Simulation summary

gaseous TeEtCl, name: chloro(ethyl)tellurium; B2GP-PLYP-D3(BJ)//ωB97X-D3(BJ) (remark: not checked against measurements); vertical ionization energy 8.21 eV; adiabatic ionization energy (AIE) 8.17 eV; EA_vert 0.36 eV; AEA 1.48 eV; E(neutral) − E(anion) at the anion's equilibrium geometry 2.48 eV
gaseous Ni(NH2)2, name: diamidonickel; B2GP-PLYP-D3(BJ)//ωB97X-D3(BJ) (remark: not checked against measurements); vertical ionization energy 8.63 eV
gaseous RuF3(OH), name: trifluoro(hydroxo)ruthenium; PBE0-D3(BJ)//ωB97X-D3(BJ) (remark: not checked against measurements; a ground state's spin is unsure); vertical ionization energy 11.68 eV; adiabatic ionization energy (AIE) 10.55 eV; EA_vert 3.50 eV; AEA 3.81 eV
gaseous HfF4(NHMe2), name: (dimethylamine)tetrafluorohafnium; B2GP-PLYP-D3(BJ)//ωB97X-D3(BJ) (remark: not checked against measurements); vertical ionization energy 11.38 eV; ionization energy (adiabatic, cation in loosely held pieces) 9.05 eV